Computed values

We ran DFT (LDA) on AlB₂N₃ (space group I4̄m2) and found that its computed direct band gap is 3.589 eV. We ran PET-OMAD-S (machine-learned potential) on NbW₃ (space group Fm3̄m) and found that its volume is 16.1 Å^3/atom.